DFT results

| Formula | Space group | Case | Functional | Remark | Result |
|---|---|---|---|---|---|
| La2Si2O7 | C2/m | Eu on La's site | HSE06 hybrid DFT | - | transition level above valence band (0/-1) 4.00 eV; transition level below conduction band (0/-1) 2.22 eV |
| BaMo4O8(PO4)2 | I-42m, No. 121 | Ba_i defect | r²SCAN with HSE06 band edges | further charges may be stable | transition level above valence band (+2/+1) 2.20 eV; transition level below conduction band (+2/+1) 1.01 eV |
| orthorhombic Y2TiO5 | Pnma | N on O's site, site 4c at 0.27 0.25 0.38 | HSE06 hybrid DFT | further charges may be stable | transition level above valence band (0/-1) 2.04 eV; transition level below conduction band (0/-1) 3.15 eV |
| Ca2Al2O5 | Ima2, No. 46 | Li_Ca defect | DD-RSH-CAM | further charges may be stable | transition level above valence band (+1/0) 1.58 eV; transition level below conduction band (+1/0) 5.56 eV; transition level above valence band (0/-1) 1.82 eV; transition level below conduction band (0/-1) 5.32 eV |